Crystal  Symmetry  Case  Theory  Remark  ΔE_sub [eV]
BiCu₂Pd₉  P4/mmm, no. 123  Pt_{Pd} defect (site 2 of 4), substituted fraction x = 1/18  r2SCAN  -  -0.09
B2 AlNi  Pm-3m, no. 221  Nb_{Ni} defect, substituted fraction x = 1/16  SOGGA  doubtful  2.46
Zn6SeTe5  Pmm2  Li substituting for Zn (site 1 of 4), 1 in 12  r2SCAN+SOC  doubtful: it includes the strain energy of another functional's geometry  -0.21
In5Al3As2Sb6  Pm  Se substituting for Sb (site 1 of 6), 1 in 12  PET-OMat-S+D3(BJ) (machine-learned potential)  -  -0.58
HfSe  I4₁md, no. 109  I_{Se} defect, substituted fraction x = 1/18  r2SCAN  -  3.35
rutile SnO2  P42/mnm  Cu substituting for Sn, 1 in 8  PBEsol  -  5.89
Al₂NP  P-4m2, no. 115  Ge_{N} defect, substituted fraction x = 1/8  PBEsol  -  2.57
Ga₂TiMg  P4/mmm, no. 123  Al_{Mg} defect, substituted fraction x = 1/8  r2SCAN+D3(BJ)-ATM  doubtful: it includes the strain energy of another functional's geometry  -0.14
GaInS₃  P6₁, no. 169  Ge_{Ga} defect, substituted fraction x = 1/6  PET-OMAD-S (machine-learned potential)  -  1.36
SrY2Al9  R-3m  Zr substituting for Sr, 1 in 4  HSE06  -  0.57
Co₃Ir₃MoW  P-6m2, no. 187  Mn_{Co} defect, substituted fraction x = 1/9  PBEsol  -  -0.05
Al₄Ga₃ZnLa₂  P-4m2, no. 115  Sn_{Ga} defect (5-fold site), substituted fraction x = 1/12  r2SCAN  doubtful  0.77